Calculated properties

We ran r2SCAN+rVV10 on anatase TiO2 with 1 Mg for Ti and 2 interstitial H in 16 formula units (lowest arrangement found, stress-free, space group P1, the ideal anatase cell's axes a ≤ b) (remark: this method missed its lab check) and found that its soft-mode dielectric strength normalised to the sum over all polar phonons (E ∥ c) is 0.16.
When (Be, F) co-doped anatase TiO₂ (1 Be_Ti + 2 F_O in 16 f.u.) (lowest arrangement found, stress-free, space group P1, the ideal anatase cell's axes a ≤ b) is calculated with DFT-LDA (remark: the same calculation in r2SCAN+rVV10 missed its lab check; the cell is polar, so this may be a frozen ferroelectric's response), the soft-mode dielectric strength normalised to the sum over all polar phonons (E ∥ c) is 0.25.